DFT results

the reaction Ti(NH<sub>2</sub>)Br<sub>2</sub>* + H* → Ti(NH<sub>2</sub>)Br* + HBr* on the N/Ti-terminated TiN(100) surface was studied in RPBE//rev-vdW-DF2 (remark: the saddle is only one stage's, and another may be higher; freeing the products takes more than this barrier; DFT didn't follow the whole path; a reactant or product has no intact minimum), where its E<sub>a</sub> relative to separately adsorbed reactants equals 2.03 eV. the surface reaction TaCl<sub>5</sub>* + SiCl<sub>3</sub>* ⟶ TaCl<sub>4</sub>* + SiCl<sub>4</sub>* on the Si-terminated TaSi<sub>2</sub>(10-12) slab was studied in RPBE//rev-vdW-DF2 (remark: the surface itself rearranges; the barrier may be far too high, as the path may not begin at the reactant's lowest pose; further bonds break past the saddle), where its E<sub>a</sub> relative to separately adsorbed reactants equals 2.11 eV. Within RPBE//rev-vdW-DF2, MoCl<sub>5</sub>* + Si* → MoCl<sub>4</sub>* + SiCl* on Mo(321) (remark: the barrier may be far too high, as the path may not begin at the reactant's lowest pose; only an estimate, as no saddle converged) is found to have an E<sub>a</sub> relative to separately adsorbed reactants of 2.07 eV. Within r2SCAN+rVV10//rev-vdW-DF2, Al(C₂H₅)₃* + RuF₅* → Al(C₂H₅)₃F* + RuF₄* on RuAl(100) (Al termination) (remark: the same calculation in rev-vdW-DF2 missed its lab check; a lower minimum lies just before the saddle; only an estimate, as no saddle converged; further bonds break past the saddle) is found to have an E<sub>a</sub> relative to separately adsorbed reactants of 0.29 eV. Within RPBE//rev-vdW-DF2, cyclo[CH(O)CHCH<sub>2</sub>CH<sub>2</sub>CHCH]_ad + O_ad → cyclo[CH(O)CHCH<sub>2</sub>CHCHCH]_ad + OH_ad on the (211) surface of Ir is found to have an E<sub>a</sub> relative to separately adsorbed reactants of 1.71 eV. the reaction Ru(dmbd)(CO)3* + O* → Ru(CO)3* + CH3C(CH2)C(CH2)(CH3)O* on Ru(0001) precovered with 5.0 O per nm² (1.59 nm² cell, dmbd: 2,3-dimethylbutadiene) was studied in rev-vdW-DF2 (remark: this method missed its lab check on clean surfaces' barriers; only an estimate, as no saddle converged), where its E<sub>a</sub> relative to separately adsorbed reactants equals 3.52 eV. the Langmuir–Hinshelwood step Al(N(CH<sub>3</sub>)<sub>2</sub>)* + H* → Al* + HN(CH<sub>3</sub>)<sub>2</sub>* on RhAl(110) (Al/Rh termination) was studied in RPBE//rev-vdW-DF2 (remark: the saddle is only one stage's, and another may be higher; DFT didn't follow the whole path), where its E<sub>a</sub> relative to separately adsorbed reactants equals 1.52 eV. the reaction Al(N(CH3)2)2* + TiBr4* → Al(N(CH3)2)2Br* + TiBr3* on Al-terminated Al3Ti(110) was studied in optB88-vdW//rev-vdW-DF2 (remark: the same calculation in rev-vdW-DF2 missed its lab check; the program warned about an electronic state), where its E<sub>a</sub> relative to separately adsorbed reactants equals 0.38 eV.